{"compound": "Ba2MgSe3", "space_group": "Pnma, No. 62", "system": "600 K", "method": "r2SCAN+rVV10", "lattice heat conductivity [W/(m K)]": 0.94, "lattice thermal conductivity without isotope scattering [W/(m K)]": 0.95, "lattice contribution to the thermal conductivity with 100 nm grains [W/(m K)]": 0.82, "lattice thermal diffusivity [mm²/s]": 0.70, "volumetric heat capacity at constant volume [MJ/(m³ K)]": 1.34, "heat-capacity-weighted anharmonic phonon linewidth as a percentage of frequency": 3.1}